First-principles data

Within r2SCAN, the hydrogen interstitial complexed with the hydrogen interstitial in zinc-blende AlAs (charge 0, nearly D2d symmetry, atom: the other of the defect's two H, with 1 H as neighbours) is found to have an on-site force constant (stiffest axis, with all other atoms held) of 29.4 eV/Å², an on-site force constant (middle axis, with all other atoms held) of 1.60 eV/Å², an on-site force constant (softest axis, with all other atoms held) of 0.36 eV/Å² and a harmonic zero-point energy with H less that with D of 55 meV. the gas-phase abstraction Rh(MeCp)(chd) + Cl → Rh(cyclo[CH2CHCHCHCHCH])(MeCp) + HCl (chd: 1,3-cyclohexadiene) was studied in transition-state theory with Eckart tunneling on ωB97M-V//ωB97X-D3(BJ) (remark: not checked against measurements; in ωB97M-V at 300 °C it's limited by collisions, so only an upper bound; overstated, as the saddle lies below the reactants), where its log10 of the rate constant in cm³ molecule⁻¹ s⁻¹ (100 °C, high-pressure limit) equals -9.4, its log10 of the rate constant in cm³ molecule⁻¹ s⁻¹ (200 °C, high-pressure limit) equals -9.4, its log10 of the rate constant in cm³ molecule⁻¹ s⁻¹ (300 °C, high-pressure limit) equals -9.3 and its log10 of the rate constant in cm³ molecule⁻¹ s⁻¹ (400 °C, high-pressure limit) equals -9.3. The reaction NH2* + H2O2 → OOH* + NH3 (surface group's replacement) on β-Si3N4(0001) with 6.0 NH2 and 6.0 NH per nm² (1.50 nm² cell) was studied in HSE06-D3(BJ)//r2SCAN+rVV10 with a CCSD(T) cluster correction (remark: not checked against measurements; a higher saddle may lie on the way; the saddle covers only part of the step), where its activation barrier (from the adsorbed state) equals 1.62 eV, its transition-state energy (relative to the separated reactants) equals 1.01 eV and its reverse barrier (from the adsorbed products) equals 1.68 eV. Within rev-vdW-DF2//r2SCAN+rVV10, the ligand transfer F* + SiCl3(CH3) → Cl* + SiFCl2(CH3), which hands Cl to a top In atom (originally bonded to 6 F) on (01-12) surface of InF3 (1.17 nm² supercell) (remark: not checked against measurements) is found to have an energy of the most strongly bound state found (relative to the separated reactants) of -1.23 eV and a reaction energy (from the most strongly bound state found to the separated products) of 0.42 eV.